DFT results

SevenNet-l3i5 (machine-learned potential) gives monoclinic In2Se3Y7 (C2/m, monoclinic) (remark: doubtful: the cell and its end members may not have kept one structure) an energy of mixing from In3Se and Y3Se in the R-3m structure of -256.8 meV/atom.